DFT results

compound & symmetry & system & experimental value & theory & remark & result \\
\hline
TaNb3W2Mo6 & Immm & - & - & r²SCAN & - & formation energy -0.1 eV per atom \\
Ag₂TeCl₆ & R3̄, No. 148 & +1% biaxial strain in the (11-20) plane, other dimensions held & - & r²SCAN+D3(BJ) & - & mean distance to the nearest neighbour 2.584 Å; shortest distance from Cl to its first shell of neighbours 2.561 Å \\
HfNbAg & I4mm, No. 107 & - & - & HSE06 & - & density of states within about 0.2 eV of the Fermi level 0.396 states/eV per atom; mean Fermi velocity 5.711 10⁵ m/s \\
Zr₂Ti₂Ru₃N₇ & R3m, No. 160 & - & - & PBEsol & - & volume 10 Å³ per atom \\
NbNiGe & Pnma & -2% biaxial strain in the (001) plane & - & PBEsol & - & density of states within about 0.4 eV of the Fermi level 0.626 states/eV per atom; energy relative to the unstrained cell 12.55 meV/atom; mean in-plane stress, positive in tension -7.156 GPa \\
Gd₂B₃C₂ & Cmmm, No. 65 & - & - & r²SCAN-L & - & net magnetic moment 2.0 μB per atom \\
MgMnRhPt & F4̄3m, No. 216 & - & - & MACE-MPA-0 (machine-learned potential) & - & longitudinal speed of sound in a polycrystal 4.602 km/s; transverse speed of sound in a polycrystal 2.197 km/s; elastic Debye temperature 299.2 K \\
ScHf3C2Te2 & P3m1 & - & - & vdW-DF-cx & - & formation energy -1.0 eV per atom \\
MoAs₂ & C2/m, No. 12 & - & - & AM05 & - & density of states within about 0.2 eV of the Fermi level 0.361 states/eV per atom \\
ZrW₂MoSe₃S₅ & Pm, No. 6 & - & - & HSE06+D3(BJ) & - & computed band gap 0.0 eV \\
LiIn₃P₂Te₂ & P4̄m2, No. 115 & - & - & SevenNet-l3i5 (machine-learned potential) & - & formation energy -0.4 eV per atom \\
Ba₂SrCoSe₆ & Fm3̄m, No. 225 & - & - & PET-OMat-S (machine-learned potential) & - & formation energy -1.0 eV per atom \\
I-Cu2WS4 & I-42m & - & - & r²SCAN+rVV10 & - & computed smallest direct gap 1.954 eV \\
UNi₅Al₂ & I4/mmm, No. 139 & - & - & MACE-MPA-0 (machine-learned potential) & - & shear modulus (Hill average) 38.27 GPa; Young's modulus (Hill average) 106.0 GPa; elastic constant C11 229.3 GPa; elastic constant C12 78.78 GPa; elastic constant C13 141.8 GPa; elastic constant C33 197.8 GPa \\
Sr2NiTeO6 & Immm & spins parallel & - & r²SCAN & - & largest spin moment on one atom 1.703 μB \\
KBe₄As₃ & P4/mmm, No. 123 & - & - & PET-OMat-S (machine-learned potential) & - & elastic constant C44 19.53 GPa; Poisson's ratio (Hill average) 0.229; longitudinal speed of sound in a polycrystal 4.909 km/s; transverse speed of sound in a polycrystal 2.911 km/s; elastic Debye temperature 368.7 K \\
As₂SO₂ & C2, No. 5 & +3% biaxial strain in the (001) plane & - & HSE12 & - & computed smallest direct gap 4.370 eV \\
Ti2ZrRuN4 & P-6m2 & at 9 GPa & - & HSE06 & doubtful: the cell isn't fully relaxed & density of states within about 0.2 eV of the Fermi level 0.619 states/eV per atom \\
beta-HgS & F4̄3m, No. 216 & -1.2% uniaxial strain along [111] & - & LDA & - & energy relative to the unstrained cell 0.594 meV/atom; uniaxial stress, positive in tension -0.648 GPa \\
HfZrZn2Ga4 & I4/mmm & +1% biaxial strain in the (110) plane & - & r²SCAN & - & density of states within about 0.2 eV of the Fermi level 0.242 states/eV per atom; energy relative to the unstrained cell 2.340 meV/atom; mean in-plane stress, positive in tension 2.370 GPa \\
CO & Pnma, No. 62 & - & - & r²SCAN+rVV10 & - & hole mass (harmonic mean over directions) 4.590 m_e \\
rock-salt CaO & - & - & smallest direct gap = 6.88 eV (NaCl type, single crystal, 2 K, direct gap at X point) & HSE06 & - & computed smallest direct gap 5.734 eV; hole mass (harmonic mean over directions) 0.846 m_e \\
Al₂Hf₂O₇ & C2/m, No. 12 & - & - & HSE06 & - & density 6.358 g/cm³; mean distance to the nearest neighbour 1.802 Å; lattice constant a 7.511 Å; lattice constant b 7.295 Å; lattice constant c 5.239 Å; β of the conventional cell 107.9 ° \\
MoRuIrO6 & P3m1 & - & - & r²SCAN & - & lattice constant a 3.488 Å; lattice constant c 8.326 Å; density 9.187 g/cm³; mean distance to the nearest neighbour 2.082 Å \\
ZrW4Se10 & P-3m1 & - & - & HSE06 & - & density of states within about 0.4 eV of the Fermi level 0.310 states/eV per atom \\
Ru₃RhCo₆ & P3m1, No. 156 & +1.5% uniaxial strain along [1-100] & - & PBEsol+DMFT & - & largest lasting moment of a d shell in the paramagnet 0.830 μB; largest instantaneous moment of a d shell 1.661 μB; mass enhancement of the quasiparticles 1.934 \\
InGa₄As₄Sb & Cm, No. 8 & - & - & PBEsol & - & formation energy -0.2 eV per atom \\
TiCu₃ & Pm3̄m, No. 221 & on the lattice of TiPd3 & - & r²SCAN+rVV10 & - & net magnetic moment 0.5 μB per atom \\
Zr₃Ta₃Ir₂ & Pmm2, No. 25 & - & - & LDA & - & density of states within about 0.2 eV of the Fermi level 0.773 states/eV per atom \\
CrSCl & Pmmn, No. 59 & -1% biaxial strain in the (001) plane & - & HSE06 & - & net magnetic moment 1.0 μB per atom \\
TaHf₇N₄ & P3m1, No. 156 & - & - & MACE-MPA-0 (machine-learned potential) & - & shear modulus (Hill average) 97.53 GPa; Young's modulus (Hill average) 252.2 GPa; elastic constant C11 368.3 GPa; elastic constant C12 125.5 GPa; elastic constant C13 121.6 GPa; elastic constant C33 351.3 GPa \\
Bi₂Ge₂O₇ & C2/m, No. 12 & - & - & MACE-MPA-0 (machine-learned potential) & - & lowest optical phonon at the zone centre (negative if imaginary) 56.71 cm⁻¹ \\